DFT results

r2SCAN+SOC gives Nb2Ga3Pd3 in C222 an average DOS within approximately ±0.4 eV of the Fermi level of 0.708 states/eV per atom. PBEsol gives rhombohedral Al₄NP₂As in R3m, rhombohedral a C44 of 37.38 GPa, a ν_VRH of 0.321, an empirical-model Hv of 5.684 GPa, a longitudinal acoustic velocity (polycrystalline average) of 6.969 km/s, a v_t (polycrystal) of 3.582 km/s and a Debye temperature from elastic constants of 453.1 K. PET-MAD-S 1.6 (machine-learned potential) gives Ca3PN3 in P4/mmm (remark: without LO-TO splitting) a highest phonon wavenumber at q = 0 (without LO–TO splitting) of 969 1/cm. HSE06 predicts that Mo₂GaC MAX phase in P6₃/mmc, hexagonal has a formation energy per atom of -0.1 eV per atom. HSE06 predicts that rhombohedral Mg₂Cd₃Te₅ in R3m, rhombohedral (ε_biax = -3% in the (101̄0) plane) has a cell length c of 54.70 Å, a crystal density of 5.058 g cm⁻³, an avg. NN distance r_NN of 2.781 Å, a smallest first-neighbour distance of tellurium of 2.757 Å, a longest Te–neighbour distance in the first coordination sphere of 2.826 Å and an out-of-plane strain ε_⊥ for the (101̄0) orientation of 2.961 %. HISS predicts that rhombohedral CdScSe₂ in R3̄m, rhombohedral has an average DOS within approximately ±0.2 eV of the Fermi level of 0.575 states/eV per atom and an average Fermi velocity of 3.676 10⁵ m/s. HSE06 predicts that hexagonal YPd₂Al₃ in P6/mmm, hexagonal (ε_biax = +3% in the (101̄0) plane) (remark: without LO-TO splitting) has a highest phonon wavenumber at q = 0 (without LO–TO splitting) of 430 1/cm. r2SCAN gives Nb3W4Mo in P4/mmm a phonon-limited basal-plane resistivity at 300 K of 4.215 μΩ·cm, a c-axis ρ_e-ph at 300 K of 5.532 μΩ·cm, an e-ph coupling constant of 0.227 and an electron mean free path λ (300 K) of 19.62 nm. PBEsol predicts that tetragonal In₂At₃ in I4₁/amd, tetragonal (remark: without LO-TO splitting) has a highest phonon wavenumber at q = 0 (without LO–TO splitting) of 110 1/cm. HISS gives trigonal Hg₃SSe₂ in P3m1, trigonal (8 GPa) a computed direct band gap of 0.484 eV. r2SCAN predicts that hexagonal BaPdIn in P6̄m2, hexagonal has a formation energy per atom of -0.6 eV per atom. HSE06 gives rhombohedral FeNiO₃ in R3̄, rhombohedral a mean atomic volume of 10 Å³ per atom.